{"compound": "PdNi(100) surface", "space_group": "Pmmn, no. 59", "system": "d_slab = 5.4 Å", "method": "PBE", "remark": "doubtful", "electronic density of states near the Fermi level (within about 0.2 eV) [states/eV per atom]": 1.916}
{"compound": "PdTe2", "system": "(10-10)-oriented film, ~10 Å thick", "method": "r2SCAN", "remark": "doubtful", "electronic density of states near the Fermi level (within about 0.2 eV) [states/eV per atom]": 0.250}
{"compound": "ZnFeTe2(11-20) surface", "space_group": "P-3m1, no. 164", "system": "d_slab = 4.2 Å", "method": "PBE", "remark": "doubtful", "electronic density of states near the Fermi level (within about 0.2 eV) [states/eV per atom]": 1.193}
{"compound": "cubic ScN", "method": "PBEsol", "electronic density of states near the Fermi level (within about 0.2 eV) [states/eV per atom]": 0.029}
{"compound": "Fe4Co", "space_group": "I4/m", "method": "LDA", "electronic density of states near the Fermi level (within about 0.2 eV) [states/eV per atom]": 0.554, "spin polarisation near the Fermi level [%]": 0.28, "maximum spin magnetic moment on a single atom [μ_B]": 2.530}
{"compound": "VMnAlB2", "space_group": "Amm2", "system": "(010) surface, 8.7 Å film", "method": "PBEsol", "remark": "doubtful", "electronic density of states near the Fermi level (within about 0.2 eV) [states/eV per atom]": 0.764}
{"compound": "TaNb2N3", "system": "(10-10)-oriented film, t_film ≈ 7 Å, surface ∥ parent {11-20}_hex, P replacing the outermost N", "method": "PBE", "electronic density of states near the Fermi level (within about 0.2 eV) [states/eV per atom]": 0.676}
{"compound": "face-centered cubic Zr", "method": "PBE", "electronic density of states near the Fermi level (within about 0.2 eV) [states/eV per atom]": 1.510, "avg. Fermi velocity v_F [10⁵ m/s]": 4.802}